DFT results

Q: What does r²SCAN+rVV10 give for a Cs2 Ge1 Se4(001) slab (C2/m) (Se-terminated, with Cs beneath, from the bulk band edges)?
A: The EA is 2.67 eV.

Q: What does DFT-r2SCAN give for a Co1 Ga8 Y2(100) slab (P4/mmm) (terminated by 5 Ga, with Y₂CoGa₃ beneath)?
A: The workfunction is 4.54 eV.

Q: What does r²SCAN with HSE06 band edges give for a vanadium atom occupying a Zn lattice site in As4 Ga4 S1 Zn1 (R3m)?
A: The unpaired-electron count n_unp at a net charge of +1 is 2 and the unpaired-electron count n_unp at a net charge of 0 is 3.

Q: What does r²SCAN+rVV10 give for a Bi2 Ir1(001) slab (P2₁/c) (Bi-terminated, with Bi and Ir beneath)?
A: The mean in-plane tensile surface stress is 0.0 N/m.